* GeS₂O₆ in No. 14: r²SCAN average bond length from Ge to its 6 closest atoms 1.888 Å
* ZB InP: PBE cell length a 5.947 Å, density 4.604 g/cm^3, average nearest-neighbor distance ⟨d_NN⟩ 2.575 Å, separation of the closest pair of atoms 2.575 Å [measured: a = 5.868 Å (zincblende, 77 K), density 4810 kg/m³, or 4.81 g/cm³ (zincblende, 298 K)]
* ScAl₄InN₆ in No. 12: PET-MAD-S 1.6 (machine-learned potential) mean atomic volume 9.5 Å³ per atom
* WMoSeSTe2 in P3m1, neutral Mo vacancy (next to 3 Se and 3 Te), 36-atom cell: PBE calculated HOMO-LUMO energy gap ΔE_HL 0.000 eV
* Cs₃Rb₃Cl₃IBr₂ in No. 35: SevenNet-0 (machine-learned potential) mean atomic volume 38.5 Å³ per atom
* HfZrSnSe₆ in No. 149, nanosheet, thickness 1 layer: PET-OMat-S+D3(BJ) (machine-learned potential) ΔE_f -0.86 eV per atom
* SnSi₂Ge₃ in No. 44, (010) surface, H-passivated thin film, t = 18.2 Å: SevenNet-0 (machine-learned potential) surface formation energy with respect to the bulk and H₂ molecules 0.063 J m⁻²
* Cd2AlCr3S8 in R-3m: PBE B_0 81 GPa
* Li3N in P6/mmm, Ni substituting for Li (6-fold site), 1 in 24: PBEsol cell length a 3.573 Å, c-axis lattice parameter 3.859 Å, mean dopant–neighbour distance over the 6 closest atoms 2.106 Å, relative change in mean atomic volume -1.690 %
* CoPtNi₂Si₄ in No. 11: revPBE (remark: doubtful: it includes the strain energy of another functional's geometry) ΔE_f -0.50 eV per atom
* Rb4HCl3 in P4/mmm, F substituting for Cl (site 1 of 2), 1 in 12: PBE+D3(BJ) (remark: doubtful: it includes the strain energy of another functional's geometry) substitution energy E_sub -1.14 eV
* Pt₃S₂Se₄ in No. 12, neutral antisite selenium on the sulfur sublattice, cell size N_atoms = 27: rev-vdW-DF2 DOS near E_F (about ±0.4 eV) 0.249 states/eV per atom
* NiSi, thin film exposing the (001) face, ~8 Å thick, outermost Si replaced by Al: LDA vacuum work function 4.01 eV
* W₂Mo in No. 65, (010) surface, 9.5 Å slab: r²SCAN DOS near E_F (about ±0.2 eV) 0.951 states/eV per atom
* TiNiGe in No. 62, (100) surface, 6.2 Å slab: PBEsol calculated E_gap 0.00 eV
* CdZn₅S₆ in No. 156, indium-for-zinc substitution (site 3 of 5), 1 of 15 replaced: PBE (remark: doubtful: the moment doesn't fit the electron count, so bands are partly filled on this k-mesh) net μ_spin per cell 0.875 Bohr magnetons, maximum atom-resolved spin moment 0.224 Bohr magnetons